Computed values

## S₇SeSn₃Zr (P3m1)
r²SCAN+D3(BJ) results
a-axis lattice constant: 3.684 angstrom
c lattice constant: 23.81 angstrom
mass density: 4.455 g/cm3
mean nearest-neighbour distance: 2.582 angstrom
shortest Zr–neighbor distance in the first coordination shell: 2.565 angstrom
maximum distance from Zr to its first-shell neighbors: 2.567 angstrom

## Al₂Ir (Immm)
r2SCAN results
a-axis lattice constant: 2.915 angstrom
b: 3.603 angstrom
c lattice constant: 8.006 angstrom
mass density: 9.723 g/cm3
mean nearest-neighbour distance: 2.612 angstrom

## baddeleyite O₂Ti, biaxially strained by +1.5% in the (001) plane
PBEsol results
a-axis lattice constant: 4.852 angstrom
b: 4.934 angstrom
c lattice constant: 4.964 angstrom
mass density: 4.546 g/cm3
mean nearest-neighbour distance: 1.927 angstrom
shortest O–neighbor distance in the first coordination shell: 1.886 angstrom
experiment: unstrained O2Ti (akaogiite, P21/c): density = 4.72 g/cm³

## AgAl5 (P2/m)
r2SCAN results
a-axis lattice constant: 4.845 angstrom
b: 2.852 angstrom
c lattice constant: 7.026 angstrom
mass density: 4.152 g/cm3
mean nearest-neighbour distance: 2.802 angstrom
β angle of the conventional unit cell: 90.31 deg